Formula & System & Theory & Remark & C_Q(⁶⁷Zn) [MHz] \\
\hline
amorphous InGaZnO4 & Zn atom (bonded to 4 O; 3.88 Å from the defect) at interstitial H (charge -1; as H on metal; nearest metals Zn at 1.7 Å, Ga at 1.8 Å, Zn at 2.7 Å, Ga at 2.9 Å and Zn at 3.0 Å) & HSE06 on r2SCAN geometries & such values missed their lab check; a learned potential made the glass; usually not the lowest form at this charge & 41.3 \\